Q: What does MACE-MPA-0 (machine-learned potential) give for KGeO6I in P312?
A: The elastic tensor component C44 is 11.84 GPa, the polycrystalline Poisson's ratio ν (Hill average) is 0.277, the polycrystalline longitudinal elastic wave velocity vl is 4.595 km/s, the transverse elastic wave velocity in the polycrystal is 2.553 km/s and the θD from elastic constants is 338.3 K.

Q: What does PBEsol give for ZnTa2O6 in P42/mnm (-3% uniaxial strain along [001])?
A: The static relative permittivity is 37.0.
In experiments on unstrained ZnTa2O6 (Pbcn), the static permittivity is 38 (ceramic, microwave frequency).